{"formula": "L10 NiCu", "sg": "P4/mmm", "case": "(100) surface, ending in half a plane of Ni over Cu", "xc": "r²SCAN", "outward relaxation of surface Ni atoms relative to the slab center [Å]": -0.18}
{"formula": "zinc-blende InP", "sg": "F-43m", "case": "Mg on In's site next to O on P's site", "xc": "HSE", "binding energy E_b (E_F at the VBM, positive = bound) [eV]": 0.91, "binding energy E_b (E_F at midgap, positive = bound) [eV]": 0.91, "binding energy E_b (E_F at the CBM, positive = bound) [eV]": 0.70, "binding energy E_b (neutral defects, positive = bound) [eV]": 2.05}
{"formula": "ScPSe3S", "sg": "P-1, triclinic", "case": "Se-site Br (Br_Se), 2i site at (0.41, 0.26, 0.37)", "xc": "r²SCAN+rVV10 with HSE06 band edges", "full width at half maximum of the emission band at 300 K for hole capture at charge 0 [eV]": 0.40}
{"formula": "ZrS", "sg": "P4/nmm, tetragonal", "case": "single S ↔ Zr site swap, charge: 0", "xc": "r²SCAN", "ΔE for site exchange of a nearby atom pair [eV]": 3.75}
{"formula": "witherite (BaCO3)", "case": "Ba vacancy diffusion, ion charge: 2, path: the easiest that leads in all three directions", "xc": "r²SCAN on a learned potential's paths", "migration barrier E_m for 3D percolation [eV]": 1.56}
{"formula": "(110)-oriented β-cristobalite SiO2 surface", "sg": "Fd-3m, cubic", "case": "outermost layer half a plane of O, subsurface SiO, from the bulk band edges", "xc": "r²SCAN", "VBM depth below vacuum [eV]": 10.36, "experiment": "SiO2 (amorphous): ionisation energy = 9.4 eV"}
{"formula": "brannerite-type ZnV2O6", "case": "H interstitial defect (H_i)", "xc": "r²SCAN with HSE06 band edges", "(+/0) thermodynamic transition level above the valence band edge [eV]": 2.43, "(+/0) thermodynamic transition level below the conduction band edge [eV]": 1.39}
{"formula": "monoclinic HfO2", "case": "Hf-site W (W_Hf)", "xc": "r²SCAN", "(2+/+) thermodynamic transition level above the valence band edge [eV]": 2.22, "(+/0) thermodynamic transition level above the valence band edge [eV]": 2.80, "(0/−) thermodynamic transition level above the valence band edge [eV]": 4.21}
{"formula": "C", "sg": "Fd-3m", "case": "interstitial O, in the growth that favours it most", "xc": "r²SCAN with HSE06 band edges", "remark": "further charges may be stable", "formation energy with the Fermi level at midgap [eV]": 9.50}
{"formula": "Y2PtSi3", "sg": "P6/mmm, hexagonal", "case": "neutral Pt vacancy (V_Pt), in the platinum-rich limit", "xc": "r²SCAN", "E_f (unrelaxed) [eV]": 3.27, "Δμ_tot [μB]": 0.0}
{"formula": "(001)-oriented SrAg2MnV2O8 surface", "sg": "C2/c, monoclinic", "case": "outermost layer half a plane of SrO2, subsurface V, from the bulk band edges", "xc": "HSE", "VBM depth below vacuum [eV]": 5.23}
{"formula": "chalcopyrite ZnSnP2", "sg": "I-42d", "case": "(110) surface, ending in P over ZnSn", "xc": "r²SCAN", "depth of empty surface states below the conduction band minimum [eV]": 0.41, "average surface stress (f_xx + f_yy)/2 (positive in tension) [N/m]": 0.5}
{"formula": "wurtzite-derived Mg2SbN3", "case": "N on the Sb site (N_Sb), reservoirs: phases into which the host would decompose", "xc": "r²SCAN with HSE06 band edges", "energy of formation for net charge +1 with the electron chemical potential at the VBM [eV]": 3.52, "energy of formation for net charge 0 with the electron chemical potential at the VBM [eV]": 4.58, "energy of formation for net charge -1 with the electron chemical potential at the VBM [eV]": 7.54, "energy of formation for net charge -2 with the electron chemical potential at the VBM [eV]": 9.94}
{"formula": "Cd3BeTe4", "sg": "I-42m, tetragonal", "case": "small hole polaron", "xc": "r²SCAN+rVV10", "remark": "no self-trapped carrier was found", "polaron binding energy [eV]": 0.00}
{"formula": "CrB-type YGe", "sg": "Cmcm", "case": "(001) surface, ending in YGe over YGe", "xc": "r²SCAN", "outward relaxation of surface Y atoms relative to the slab center [Å]": 0.03, "outward relaxation of surface Ge atoms relative to the slab center [Å]": 0.10}
{"formula": "(110)-oriented HfTiN surface", "sg": "Cmmm, orthorhombic", "case": "outermost layer Ti, subsurface N and, on the other side, outermost layer Hf, subsurface N", "xc": "r²SCAN", "mean E_surf [J/m2]": 2.98, "average isotropic surface stress (positive = tensile) [N/m]": 3.0}
{"formula": "HfS2", "sg": "R-3m, rhombohedral", "case": "neutral S vacancy (V_S), in the sulfur-rich limit", "xc": "r²SCAN+rVV10", "E_f (unrelaxed) [eV]": 4.62, "Δμ_tot [μB]": 0.0}
{"formula": "WO3", "sg": "P-421m, tetragonal", "case": "Cu interstitial defect (Cu_i)", "xc": "r²SCAN with HSE06 band edges", "remark": "further charges may be stable; The perfect crystal gains by a distortion that a defect or a carrier set off in another calculation, so it is probably unstable at 0 K, and these numbers are for the undistorted form", "number of unpaired electrons (q = +3)": 0.00, "number of unpaired electrons (q = +2)": 1, "number of unpaired electrons (q = +1)": 0.00}
{"formula": "Nb2SiTe4", "sg": "P21/c, monoclinic", "case": "Te-site Br (Br_Te), Wyckoff position 4e (0.12, 0.73, 0.88), at the chemical potential limit most favorable to the defect", "xc": "r²SCAN+rVV10 with HSE06 band edges", "energy of formation for net charge +1 with the electron chemical potential at the VBM [eV]": 0.97, "energy of formation for net charge 0 with the electron chemical potential at the VBM [eV]": 1.21}
{"formula": "parawollastonite (CaSiO3)", "case": "O-site Cl (Cl_O), 4e site (0.24, 0.63, 0.01)", "xc": "r²SCAN with HSE06 band edges", "(+/−) thermodynamic transition level above the valence band edge [eV]": 4.96, "(+/−) thermodynamic transition level below the conduction band edge [eV]": 1.75}
{"formula": "(010)-oriented Sc3Sb2Te surface", "sg": "Immm, orthorhombic", "case": "outermost layer Sc3Sb2Te, subsurface Sc3Sb2Te", "xc": "r²SCAN+rVV10", "outward relaxation of surface Sb atoms relative to the slab center [Å]": 0.14, "outward relaxation of surface Sc atoms relative to the slab center [Å]": -0.17, "outward relaxation of surface Te atoms relative to the slab center [Å]": 0.18}
{"formula": "Ag2Ga2SeS3", "sg": "C2, monoclinic", "xc": "r²SCAN", "formation enthalpy [eV/atom]": -0.61}
{"formula": "2H-MoS2", "case": "S self-interstitial (S_i), at the chemical potential limit most favorable to the defect", "xc": "r²SCAN+rVV10 with HSE06 band edges", "remark": "further charges may be stable", "formation energy with the Fermi level at midgap [eV]": 3.03}
{"formula": "Ag2CdGeTe2Se2", "sg": "C2, monoclinic", "case": "Te-site F (F_Te)", "xc": "r²SCAN+rVV10 with HSE06 band edges", "(+/−) thermodynamic transition level above the valence band edge [eV]": 0.64, "(+/−) thermodynamic transition level below the conduction band edge [eV]": 0.16}